NV⁻ in diamond at (0, 0, +1)% strain, 6.48% ¹³C by PBE (216 sites) and PyCCE => Fermi contact interaction for carbon-13 at C1 119 MHz, nuclear-spin quantum memories per color center 2.29, inhomogeneous dephasing time T2* 0.294 µs